When Rh(CO)₃⁺ formation from gas-phase RhI(CO)₃ (e⁻ + RhI(CO)₃ → Rh(CO)₃⁺ + I + 2e⁻) is calculated with B2GP-PLYP-D3(BJ)//ωB97X-D3(BJ) (remark: not checked against measurements), the 0 K thermochemical limit for the reaction is 10.37 eV.
When HfO₂ (polar orthorhombic Pca2₁) doped with La on 6.25% of the cation sublattice and charge-balanced by vacancies on 1.56% of O sites ((111) thin film under -1% epitaxial strain, equal biaxial, one Hf₃₀La₂O₆₃ SQS supercell, single-domain, Cartesian 1 along the longest lattice vector of the polar cell, 3 along +P with fluorite as the zero of polarization) is calculated with r²SCAN (remark: not checked against measurements), the effective d33 of a film clamped by its substrate, along the film normal is -5.04 pm/V.
When fluorine at an interstitial site in low quartz (SiO₂) (charge 0, spin 1/2, about C1 symmetry, nucleus: O with 2 Si at 1.61 to 1.62 Å, 2.21 Å from the atom with the most spin) is calculated with HSE, the ¹⁷O hyperfine coupling (Axx + Ayy + Azz)/3 is -73.1 MHz, the uniaxial hyperfine constant b of the oxygen-17 nucleus (A∥ = a + 2b) is -23.8 MHz, the CQ(¹⁷O) is -5.20 MHz, the η_EFG is 0.50, the Voronoi spin population of the atom is 0.136 electrons and the local s-channel spin population (PAW-sphere projection) is 0.010 electrons.
We ran rev-vdW-DF2 on Au_ad on free-standing ML 2H-MoS₂ (remark: not checked against measurements) and found that its binding energy of the free neutral atom to the sheet (positive if bound) is 0.91 eV.
We ran HSE06 on r2SCAN+rVV10 geometries on Ta_Al at the 180° domain wall parallel to (213̄0) in hexagonal wurtzite AlN (IDB* structure, kink-kink separation 2.5 cells, kink-mediated wall motion using the existing kinks, defect charge state q = +2, areal density 1/(82 Å²) on the wall) (remark: not checked against measurements; uncorrected for its images' field, which can attract the wall) and found that its trapping energy of the defect at the domain wall, positive if attractive is 0.105 eV and its magnitude of the defect energy difference between the two domains is 0.000 eV.
When the gas-phase dissociative electron attachment e⁻ + SiH2(iBu) → SiH(iBu) + H⁻ is calculated with ωB97M-V//ωB97X-D3(BJ) (remark: not checked against measurements), the 0 K thermochemical limit for the reaction is 1.98 eV.
When an indium substitutional on magnesium in normal spinel MgAl₂O₄ is calculated with DD-RSH-CAM (remark: this method missed its lab check on levels), the free-to-bound emission linewidth at 300 K (hole capture in charge state 0) is 0.81 eV.
When an O atom (bonded to 2 In and 1 Ga; 3.15 Å from the defect) at an O vacancy holding two H (charge +2; as one H on metal and a hydroxyl; the missing O was bonded to 1 In and 2 Ga; nearest metals Ga at 1.6 Å, In at 2.1 Å, Ga at 2.7 Å, Ga at 3.0 Å and In at 3.2 Å) in amorphous oxide of In and Ga in the atomic ratio 1:1 is calculated with HSE06 on r2SCAN geometries (remark: such values missed their lab check; a learned potential made the glass; the sign means little, as η is near 1), the C_Q(¹⁷O) is 4.41 MHz.
We ran RPBE on rescaled r2SCAN geometries on a self-supporting film (orientation (111), thickness 0.67 nm) of cubic Nb in Im3̄m (thickness 7 ML, temperature 300 K, current direction [101̄]) (remark: not checked against measurements; functionals differ widely on its moments) and found that its width-normalized ballistic conductance is 5.93 G₀/nm, its conductance per unit cross-section in the ballistic limit is 0.680 ×10¹⁵ S/m², its per-area ballistic conductance ratio (G/A)/(G/A)_bulk is 0.371 and its fraction of bulk conductivity at the same constant scattering time is 0.210.
When HF-mediated Ge–Si bond scission in the SiGe model cluster GeHF₂-SiH₃ in water (3 extra explicit H2O, [etchant] = 1 M, associative alternative to the lowest pathway found) is calculated with ωB97M-V/SMD//B3LYP-D4 (remark: this method missed its lab check; ωB97M-V's barriers for Ge and SiGe are far above those from measured etch rates), the effective activation Gibbs energy at 25 °C (maximum rise above the lowest preceding minimum, reactants included) is 189.5 kJ mol⁻¹.
We ran optB88-vdW//r2SCAN+rVV10 on the reaction MoCl5 → MoCl4* + Cl* at a full inhibitor layer of thiophene (bound by thiophene → C4H4S*; 2.7 per nm²) on bare W(110) (1.48 nm² cell) (remark: not checked against measurements; from a constrained structure, not a true saddle; the adsorbed precursor is ionized, so this holds only at about one per cell) and found that its activation barrier relative to the adsorbed state is 0.88 eV.
We ran r²SCAN on an In atom (bonded to 5 O; 3.85 Å from the defect) at an O vacancy holding one H (charge +1; as H on metal; the missing O was bonded to 1 In and 2 Zn; nearest metals Zn at 1.5 Å, Zn at 1.6 Å, In at 2.5 Å, Ga at 2.9 Å and Zn at 3.4 Å) in low-density amorphous structure of InGaZnO₄ at 5.53 grams per cubic centimetre (remark: not checked against measurements; a learned potential made the glass; without the cell's charged background, about 0.2 eV higher per unit of positive charge; with the core hole its sign may differ) and found that its ΔEB(In 1s, initial state) with respect to the pristine-film In average is -0.19 eV and its initial-state contribution to the In 1s binding energy shift, referenced to the same atom with no defect present is 0.07 eV.
When an iron substitutional on silicon in 4H-SiC (4H polytype, charge +2, spin 1, on the hexagonal site of Si, about C3v symmetry, nucleus: C with 4 Si at 1.87 to 1.90 Å, 3.61 Å from the atom with the most spin, mean of 9 alike) is calculated with PBEsol on HSE06 geometries (remark: may be spin-contaminated), the carbon-13 contact hyperfine coupling is 0.96 MHz, the ¹³C anisotropic hyperfine parameter b (A∥ = a + 2b) is 0.68 MHz and the Voronoi spin population of the atom is 0.005 electrons.
When the reaction C2H5* → CH3CH* + H* on Si-terminated C54-TiSi2(111) is calculated with rev-vdW-DF2, the d(C–H) at the transition state for the bond being cleaved is 1.73 Å, the absolute value of the transition-state imaginary frequency, frozen slab is 808 cm^-1, the net charge on the adsorbate at the saddle point (Bader partitioning) is -1.18 e and the ZPE correction to Ea,fwd is -0.15 eV.
We ran r2SCAN+rVV10//rev-vdW-DF2 on the (100) face of cubic Al2 Pt1 in Fm3̄m (outer planes as cut: Al2/Pt/Al2/Pt at depths of 0.0/1.5/3.0/4.4 Å) (remark: not checked against measurements) and found that its work function φ is 4.0 eV.
When the ethanol/Cu(111) adsorption system with a clean substrate surface (intact molecule, surface coverage 1.14 nm^-2) is calculated with vdW-DF2 (remark: the same calculation in r2SCAN+rVV10 missed its lab check), the binding energy to the surface (negative if bound) is -0.38 eV.